DFT results

Calculations on the band of the antisymmetric C-H stretch of CH2 bonded to two C (mixed with the antisymmetric C-H stretch of CH2 bonded to C and Si; one mode per cell) at the reacting site before the step O-H* + O-Si(nPr)Cl2* → (O)2Si(nPr)Cl* + HCl (earlier: Si(nPr)Cl3 binds at O-H and loses Cl as HCl) on amorphous SiO2 with 4.1 OH/nm² (1.5 nm² supercell) with PBEsol (remark: one small patch, and a learned potential made the glass) yield an average length of the bonds undergoing the stretching vibration of 1.106 Å.